Computed values

compound  symmetry  case  method  remark  result
layered hexagonal ZnO, held flat, with Sc substituted on 4.17% of cation sites and 2.08% of cation sites left vacant for charge compensation  -  stress-free, Zn45Sc2O48 SQS supercell, one configuration  r2SCAN  the same calculation in HSE06 missed its lab check  calculated band gap (counting any defect levels) 1.52 eV
wurtzite Al0.75Sc0.25N with P on 8.33% of the anion sites  -  stress-free, one quasi-random Al36Sc12P4N44 cell, single domain  HSE06  not checked against measurements  piezoelectric constant e33 2.20 C/m²; piezoelectric constant e31 -0.60 C/m²; piezoelectric constant e15 -0.21 C/m²; piezoelectric constant e31,f of a clamped film -1.59 C/m²
gas-phase dissociation SiMe3F → SiMe2F + CH3  -  -  B2GP-PLYP-D3(BJ)//ωB97X-D3(BJ)  not checked against measurements  bond dissociation energy at 0 K 3.95 eV
clean tungsten (110) surface  -  reaction HfCp(NMe2)3 → Hf(C5H5)(NMe2)2* + NMe2* (HfCp(NMe2)3 = (cyclopentadienyl)tris(dimethylamido)hafnium) at a full inhibitor layer of octylphosphonic acid (bound by OctPO3H2 → PC8H18O3* + ½ H2; 5.4 per nm²), surface cell area 1.48 nm², p = 10 Pa  transition-state theory on r²SCAN+rVV10  not checked against measurements; a structure isn't fully relaxed; a surface atom is drawn up, over an unknown barrier; from a constrained structure, not a true saddle; its electronic state is in doubt; with estimated vibrations  log10 of the prefactor of the reaction from the adsorbed state in s⁻¹ (250 °C) 8.2; log10 of the rate constant of the reaction from the adsorbed state in s⁻¹ (250 °C) -124.8
the gas-phase ion-pair formation e⁻ + RuH(CO)4 → Ru(CO)4⁺ + H⁻ + e⁻  -  -  r²SCAN-D4//ωB97X-D3(BJ)  not checked against measurements  thermochemical threshold energy at 0 K 9.39 eV
an O vacancy in amorphous Ga-Zn oxide (Ga:Zn = 1:2)  -  mean over 4 sites with 4 Zn around the O site  HSE06  a learned potential made the glass; probably too shallow; leaves out levels buried in the valence band  filled Kohn-Sham defect level relative to the conduction band minimum (charge 0) -1.62 eV
surface reaction ZnCl(ads) → Zn(ads) + Cl(ads) on Ru(0001)  -  -  r²SCAN+rVV10//rev-vdW-DF2  this method puts whole depositions too far uphill  reaction energy (each species adsorbed separately) -0.61 eV
non-crystalline In–Ga–Zn oxide with [In]:[Ga]:[Zn] = 3:1:2  -  O atom (bonded to 1 In and 2 Ga; 2.07 Å from the defect) at interstitial H (charge +1; as a hydroxyl; nearest metals In at 2.6 Å, In at 2.7 Å, Ga at 2.9 Å, In at 3.0 Å and Ga at 3.1 Å)  HSE06 on r²SCAN geometries  such values missed their lab check; a learned potential made the glass  quadrupole coupling C_Q of ¹⁷O 4.50 MHz
clean (110) surface of In0.5Ga0.5As  -  reaction PH3(g) → PH2* + H* (dissociative adsorption; PH2 goes to the Ga atom and H to the As atom) at two bonded surface atoms (bare Ga and bare As), periodic surface cell, 1.46 nm²  HSE06-D3(BJ)//r²SCAN+rVV10  r2SCAN+rVV10 missed its lab check on barriers; one random arrangement of the alloy  activation barrier (from the adsorbed state) 1.39 eV; transition-state energy (relative to the separated reactants) 0.49 eV; reverse barrier 1.15 eV
VSi2  P6_222  vacancy-mediated Si self-diffusion jump, hop length 2.56 Å, hop vector (0.33, 0.65, 0) in units of the lattice vectors a, b, c  LAK + a wind-force scattering model  the same calculation in r2SCAN missed its lab check; the calculated sign isn't robust; its sign is often wrong in transition metals  electron-wind coefficient K, the wind's effective charge times the resistivity (negative if pushed along the electron flow) (current along the jump) 16 μΩ cm
O interstitial in low-density amorphous InGaZnO4 (4.75 g/cm³)  -  peroxide site, distances for charge 0: r(In–O_a) = 2.17, 2.25 Å, r(Zn–O_b) = 2.09 Å, r(In–O_b) = 2.16 Å, EC − EF = 0, ref. ½O2  HSE06 (relaxed in HSE06)  a learned potential made the glass; not checked against measurements, and a related check on crystals missed; one site in one model; includes a lasting rearrangement of the glass  formation energy (charge -1) -0.10 eV; formation energy (charge -2) -1.58 eV
wurtzite GaN  P63mc  P on Ga's site, charge +2, atom: Ga with 4 N at 1.92 to 2.07 Å, 3.2 Å from the defect  r²SCAN ΔSCF  such values missed their lab check, which had only other elements  core-level Ga 2p binding-energy shift (relative to the perfect crystal) 1.00 eV; initial-state part of the Ga 2p shift (relative to the perfect crystal) 1.00 eV; final-state (screening) part of the Ga 2p shift (relative to the perfect crystal) 0.00 eV
dication [Ca(NH2OH)(H2O)7]²⁺ in water  -  square antiprismatic, singlet, ligand bound by 1 O on N, protonated at amine N; ligand, in any protonation state: hydroxylamine  ωB97M-V/SMD//B3LYP-D4 with 12 explicit outer waters  -  total intrinsic atomic orbital charge on the outer waters 0.26 e
the reaction SiH2I2* → SiHI2* + H* on Si-terminated NbSi2(10-12)  -  -  rev-vdW-DF2  this method missed its lab check; an adsorbate has partly split; it probably has a faster way to split; no saddle, as the path falls straight to the products; further bonds break past the saddle  energy of the proposed path's top above the adsorbed reactant 0.22 eV
Mo adatom on bare RuAl(110)  -  -  rev-vdW-DF2  the same calculation in r2SCAN+rVV10 missed its lab check on metal adatoms  adsorption energy from the free atom (negative if bound) -5.347 eV
monoclinic HfO2  -  substitutional silicon on the hafnium site (Si(Hf)), most stable geometry for each charge state  HSE06  the supercell may bias an open shell's anisotropy; not checked against measurements  slope of the formation energy with tensile biaxial strain in the (001) plane (charge -1, Fermi level at the valence band top) -40 meV/%; slope of the formation energy with tensile strain under uniaxial stress along [100] (charge -1, Fermi level at the valence band top) -75 meV/%